| compound | space group | functional | result |
|---|---|---|---|
| LiAl(PO4)(OH) | P-1, No. 2 | r2SCAN meta-GGA | frequency of the most intense Raman mode 3543 cm⁻¹; percent of the area under the Raman spectrum due to the strongest band 30; scattering efficiency of the strongest Raman-active phonon 38 ×10⁻⁹ per cm per sr; Raman efficiency summed over all modes 130 ×10⁻⁹ per cm per sr; average electronic contribution to the dielectric constant 2.64 |
| trirutile cobalt(II) tantalate | - | r2SCAN+U | percentage lattice strain Δa/a at 1% volume dilatation 0.39; percentage change in lattice constant c for a volume change of 1% 0.23 |